DFT results

Crystal, Symmetry, Method, Remark, DOS within ~0.2 eV of E_F [states/eV per atom], Spin polarization around the Fermi energy [%], Highest spin magnetic moment among all atomic sites [μB]
Pt5Fe3Mn2, "P4/mmm, #123", WC, not the ground state, 0.778, -18.59, 3.498